* Ga2SiGeO6 [P31m, trigonal]: HSE06 mass per unit volume 4.645 g/cm^3, mean nearest-neighbour (NN) spacing 1.766 Å, lattice parameter a 4.908 Å, cell parameter along the c axis 5.759 Å, mean Ge–neighbor distance (3 nearest neighbors) 1.800 Å, mean Si–neighbor distance (3 nearest neighbors) 1.643 Å
* SrPbGe [Pnma, orthorhombic]: r²SCAN mass per unit volume 6.864 g/cm^3, mean nearest-neighbour (NN) spacing 3.087 Å, lattice parameter a 7.736 Å, lattice parameter b 4.631 Å, cell parameter along the c axis 9.925 Å, mean Ge–neighbor distance (9 nearest neighbors) 3.262 Å